Computed values

[HSE06+SOC] MgZnS₂ (magnesium zinc sulfide) (Pmc2₁), electrons: maximum power factor divided by relaxation time at room temperature = 2.0 ×10¹⁰ W/(m K² s), maximum power factor divided by relaxation time at 600 K = 5.5 ×10¹⁰ W/(m K² s), maximum power factor divided by relaxation time at 900 K = 9.9 ×10¹⁰ W/(m K² s)
[r2SCAN+rVV10 and r2SCAN] Bi₂GeTe₄ (R3̄m): mean longitudinal optical phonon energy = 14 meV
[r2SCAN+rVV10] Rb₂MnS₂ (rubidium manganese sulfide) (Ibam): Rb root mean square displacement (1D RMSD) at 298 K = 0.152 angstrom, Mn root mean square displacement (1D RMSD) at 298 K = 0.124 angstrom, S root mean square displacement (1D RMSD) at 298 K = 0.139 angstrom
[HSE06+SOC] BiMgO₃ (bismuth magnesium oxide) (Pnma): S_undoped(300 K) with DOS scattering = -9 μV/K, S_undoped(600 K) with DOS scattering = 7 μV/K, S_undoped(900 K) with DOS scattering = 18 μV/K